First-principles data

* wurtzite aluminium nitride, Zr–Y defect pair (Zr<sub>Al</sub>–Y<sub>Al</sub>), charge +1, atom: N with 2 Al at 1.87 to 1.88 Å, 1 Zr at 2.03 Å and 1 Y at 2.19 Å, 2.0 Å from the defect: DFT (r2SCAN) QTAIM atomic charge of N in the ground state -2.06 e, defect-induced change in the Bader charge on nitrogen 0.34 e